compound  symmetry  case  functional  result
ZrNbGe2Sb2  P4mm, no. 99  -3% biaxial strain in the (001) plane, other dimensions held  rev-vdW-DF2  near-Fermi-level density of states (DOS, window half-width ≈ 0.2 eV) 0.283 states/eV per atom; energy difference ΔE with respect to the unstrained lattice 31.22 meV atom⁻¹; average in-plane stress (tensile positive) -8.712 GPa
Nb4Rh4Bi3Sb (niobium rhodium bismuth antimonide)  P-43m, no. 215  -  PBEsol+DMFT  largest long-lived d-shell local moment in the paramagnetic state 1.057 μB; largest unscreened (instantaneous) d-shell local moment 2.035 μB; mass enhancement factor 1.349